According to r²SCAN+rVV10, interstitial H near the interface of amorphous HfO2 on monolayer WS2 (4.3 Å into the amorphous HfO2 from interface 1, bonded to 1 Hf + 1 O at charge +1, bonded to 2 Hf at charge -1) (remark: one site in one model; shallow levels aren't counted) has a stable net charge for a Fermi energy anywhere between the band edges of the WS₂ monolayer of 1 e.